DFT results

compound, case, method, remark, "infrared intensity (per cell, field normal to the surface) [km/mol]"
α-cristobalite SiO2(101) with 4.9 single silanols per nm², "band of the Si-O stretch of O bonded to Hf and Si (mixed with the C-C stretch of CH3 bonded to C; one mode per cell) at the reacting site after the step O-H* + Hf(NEt2)4 → O-Hf(NEt2)3* + HNEt2, 1.6 nm² cell", PBEsol, not checked against measurements; the product may have lower forms, 180
clean Si(111)-2×2 with adatoms, "band of the bend of SiH bonded to three Si (2 modes per cell) at the reacting site after the step SiH2Cl2(g) → SiHCl2* + H* (at an adatom and the nearest rest atom (bare Si and bare Si)), 1.5 nm² cell", r2SCAN+rVV10, not checked against measurements; the product may have lower forms, 0.0
"hydroxylated α-Al2O3(0001), with 15.3 bridging OH per nm²", "band of the Al-O stretch of OH bonded to two Al and Ru (2 modes per cell) at the reacting site after the step Ru(dmbd)(CO)3 → Ru(dmbd)(CO)2* + CO (dmbd = 2,3-dimethylbutadiene), 1.4 nm² cell", PBEsol, not checked against measurements; the product may have lower forms, 83
a-HfO₂ (6.7 OH/nm²), "band of the O-H stretch of weakly hydrogen-bonded OH bonded to two Hf (the lower in wavenumber of 2 such; one mode per cell) at the reacting site before the step O-HfCl3* + H2O → O-HfCl2(OH)* + HCl (earlier: HfCl4 binds at O-H and loses Cl as HCl), simulation cell of 1.2 nm²", rev-vdW-DF2, "not checked against measurements; one small patch, and a learned potential made the glass", 89
bare Ir(111), "band of the bend of CH bonded to two C and Co (the 6th highest in wavenumber of 6 such; 4 modes per cell) at the reacting site after the step CoCp(CO)2 → Co(C5H5)(CO)* + CO*, 1.0 nm² cell", r2SCAN+rVV10, not checked against measurements; the product may have lower forms, 32
β-Si3N4(0001) with 6.0 OH and 6.0 NH per nm², "band of the rock of CH3 bonded to Si (mixed with the antisymmetric Si-C stretch of CH3 bonded to Si; the 2nd highest in wavenumber of 3 such; 2 modes per cell) at the reacting site after the step O-H* + SiMe3(NMe2) → O-SiMe3* + HNMe2, 1.5 nm² cell", PBEsol, not checked against measurements; the product may have lower forms, 0.2
bare Mo(110), "band of the rock of CH3 bonded to N (the 3rd highest in wavenumber of 4 such; one mode per cell) at the reacting site before the step NMe2* + H* → HNMe2 (earlier: HNMe2 dissociates at a bond to H), 1.1 nm² cell", r2SCAN+rVV10, not checked against measurements, 0.0
uncovered (0001) face of ruthenium, "band of the antisymmetric deformation of CH3 bonded to N (mixed with the umbrella of CH3 bonded to N; the higher in wavenumber of 2 such; 16 modes per cell) at the reacting site after the step Ta(NMe2)5 → Ta(NMe2)4* + NMe2*, simulation cell of 1.0 nm²", PBEsol, not checked against measurements; another conformer than in r2SCAN+rVV10; the product may have lower forms, 11